Simulation summary

A (001)-oriented surface of monoclinic Pd4Au2Cu5 [C2/m] (11.6 Å film) was studied in hybrid DFT (HSE06) (remark: doubtful: it includes the strain energy of another functional's geometry), where its surface energy equals 1.3 J/m2.
A (100)-oriented surface of tetragonal Rh3In [I4/mmm] (7.9 Å film) was studied in PET-OMat-S (machine-learned potential), where its surface energy equals 1.7 J/m2.
The (110) surface of CrPd8 [I4/mmm] (11.6 Å film) was studied in DFT-PBEsol (remark: not the ground state), where its surface energy equals 1.8 J/m2.
A (100)-oriented surface of tetragonal CaFeCoC2 [I-4m2] (6.8 Å film) was studied in DFT-PBEsol, where its surface energy equals 2.3 J/m2.
A (100)-oriented surface of tetragonal RhPd2Cu5 [I4/mmm] (7.6 Å film) was studied in DFT-PBEsol, where its surface energy equals 1.9 J/m2.
Within EAM (force field), a (010)-oriented surface of monoclinic Fe3PdNi6 [P21/m] (8.1 Å film) is found to have a surface energy of 1.6 J/m2.
Within hybrid DFT (HSE06), a (100)-oriented surface of tetragonal Lu2Au2In [P4/mbm] (11.6 Å film) (remark: doubtful: it includes the strain energy of another functional's geometry) is found to have a surface energy of 1.4 J/m2.
A (10-10)-oriented surface of trigonal TiNi3Zn2 [P-3m1] (10.6 Å film) was studied in DFT-PBEsol, where its surface energy equals 2.2 J/m2.
Within DFT (LDA), a (10-10)-oriented surface of rhombohedral MgPb3S4 [R-3m] (3.5 Å film) (remark: doubtful: it includes the strain energy of another functional's geometry) is found to have a surface energy of 0.7 J/m2.
A (001)-oriented surface of tetragonal TiCo4Ge6 [I-42m] (12.7 Å film) was studied in HISS (remark: doubtful: it includes the strain energy of another functional's geometry), where its surface energy equals 1.8 J/m2.
Within DFT (LDA), a (001)-oriented surface of orthorhombic NaCdAs [Pnma] (16.0 Å film) (remark: doubtful: it includes the strain energy of another functional's geometry) is found to have a surface energy of 0.6 J/m2.
Within PET-OMat-S (machine-learned potential), a (100)-oriented surface of tetragonal Pt3Ni [I4/mmm] (7.7 Å film) is found to have a surface energy of 2.0 J/m2.
Within hybrid DFT (HSE06), a (010)-oriented surface of orthorhombic Sn2GeSiO8 [Imm2] (9.7 Å film) is found to have a surface energy of 1.0 J/m2.
The (001) surface of CaIrGa4 [Pmma] (6.9 Å film) was studied in DFT-PBEsol, where its surface energy equals 1.1 J/m2.
Within PBEsol+D3(BJ), the (010) surface of Ag2SnTe3 [Fdd2] (20.3 Å film) (remark: doubtful: it includes the strain energy of another functional's geometry) is found to have a surface energy of 0.5 J/m2.
Within r2SCAN+D4, a (10-10)-oriented surface of hexagonal CsMgI3 [P63/mmc] (21.1 Å film) (remark: doubtful: it includes the strain energy of another functional's geometry) is found to have a surface energy of 0.1 J/m2.
Within HISS, a (110)-oriented surface of tetragonal V8Au [I4/mmm] (18.8 Å film) (remark: doubtful: it includes the strain energy of another functional's geometry) is found to have a surface energy of 3.2 J/m2.
A (100)-oriented surface of tetragonal ScCoBN [P4/nmm] (9.9 Å film) was studied in hybrid DFT (HSE06) (remark: doubtful: it includes the strain energy of another functional's geometry), where its surface energy equals 2.5 J/m2.
A (001)-oriented surface of orthorhombic Sr2Au [Pnnm] (6.7 Å film) was studied in MS-PBEl (remark: doubtful: it includes the strain energy of another functional's geometry), where its surface energy equals 0.5 J/m2.
Within DFT-PBEsol, a (11-20)-oriented surface of hexagonal Co3Al [P-6m2] (5.1 Å film) is found to have a surface energy of 2.3 J/m2.
Within DFT-PBEsol, a (11-20)-oriented surface of rhombohedral BaSrCuGe [R3m] (4.3 Å film) is found to have a surface energy of 0.6 J/m2.
Within r2SCAN+SOC, the (0001) surface of Au2AgZn4 [R-3m] (20.7 Å film) is found to have a surface energy of 0.9 J/m2.
The (110) surface of Ti5Nb [Amm2] (7.8 Å film) was studied in hybrid DFT (HSE06) (remark: doubtful: it includes the strain energy of another functional's geometry), where its surface energy equals 2.0 J/m2.
A (11-20)-oriented surface of trigonal FeCo6Pd [P3m1] (5.0 Å film) was studied in hybrid DFT (HSE06) (remark: doubtful: it includes the strain energy of another functional's geometry), where its surface energy equals 1.6 J/m2.